At the r²SCAN+rVV10 level, the reaction AsH3(g) → AsH2* + H* (dissociative adsorption) at two neighbouring atoms of a step's edge (bare Si and bare Si) on otherwise H-covered Si(001)-(2×1) with SB steps (nonrebonded) (cell cross-section 4.73 nm² parallel to the surface) shows a zero-point correction to Ea from the adsorbed state of -0.04 eV, a zero-point vibrational energy (ZPVE) correction to the TS energy, relative to the separated reactants of 0.04 eV, a ZPE correction to the adsorption energy of the unreacted adsorbed state of 0.08 eV and a zero-point energy correction to the reaction energy from the separated reactants to the product of 0.07 eV.
At the r²SCAN+rVV10//rev-vdW-DF2 level, *CH2C(O)O → *CHC(O)O + *H over Ir(111) (remark: not checked against measurements) shows a surface reaction energy ΔE, each adsorbate in its own cell of 0.24 eV.
At the RPBE on rescaled r²SCAN geometries level, a free-standing 0.56 nm diameter [111] nanowire of Au in Fm-3m (10 atoms per repeat, 300 K, current along the wire) (remark: not checked against measurements; partly reconstructed from the ideal cut) shows a ballistic conductance at -0.2 eV relative to the Fermi level of 2.97 G₀, a ballistic conductance at -0.1 eV relative to the Fermi level of 2.99 G₀, a ballistic conductance at +0.1 eV relative to the Fermi level of 3.00 G₀ and a ballistic conductance at +0.2 eV relative to the Fermi level of 2.89 G₀.
At the transition-state theory on ωB97M-V//r²SCAN+rVV10 level, RuO4 adsorbed on a full inhibitor layer of butyltrihydroxysilane (bound by Si(nBu)(OH)3 → SiC4H11O3* + H*; 2.8 per nm²) on methylated amorphous SiO2 with 2.8 × 10¹⁴ Si-CH3/cm² and 1.4 × 10¹⁴ OH/cm² (SiOCH model) (cell footprint 1.45 nm², gas pressure set to 10 Pa) (remark: not checked against measurements; one patch of a glass that a learned potential made; the slab may have a lower form; with estimated vibrations) shows a log₁₀ of the equilibrium fractional surface coverage of the undissociated molecule at 250 °C, reactions excluded of -7.4.
At the optB88-vdW//rev-vdW-DF2 level, *POF3 → *PF3 + *O over Mo(110) (remark: not checked against measurements) shows a surface reaction energy ΔE, each adsorbate in its own cell of -1.28 eV.
At the RPBE ΔSCF on r²SCAN+rVV10 geometries level, a Ge atom (in Cl3Ge; bonded to 3 Cl, and to Ni of the surface) of reacted GeCl4 (split into Cl3Ge (on Al and Ni) and Cl (on Al and Ni)) on clean NiAl(110) surface (1.08 nm⁻² coverage) (remark: its lab check passed, but had no case like this; a 3p hole stands in for the 3d one; other products may be lower) shows a BE(Ge 3d5/2) relative to the Fermi edge with single-line experimental calibration of 30.54 eV.
At the r²SCAN on r²SCAN+rVV10 geometries level, reacted CF3 (turned into CHF3 (with H from the slab, with no bond to the surface)) on Ru(0001), with a full layer of H in fcc hollows (coverage 0.99 per nm²) (remark: other products may be lower) shows a work function of the adsorbate-covered surface of 5.28 eV.
At the r²SCAN ΔSCF on r²SCAN+rVV10 geometries level, an Al atom (in CH4AlO; bonded to O and C, and to 2 O of the surface) of the adsorbed product of the step O-AlMe2* + H2O → O-AlMe(OH)* + CH4 (earlier: AlMe3 monomer binds at O-H and loses Me as CH4) on a-InGaZnO4 with OH coverage of 6.9 nm⁻² (0.86 nm⁻² coverage) (remark: its lab check passed, but had no case like this; one small patch, and a learned potential made the glass; the surface is metastable, as it has a lower form; its calibration, in a metal, may not carry over; the product may have lower forms) shows an Al 2p3/2 core-electron binding energy (CEBE) from the adsorbate-free substrate's vacuum level on a scale anchored to one measured line of 77.91 eV.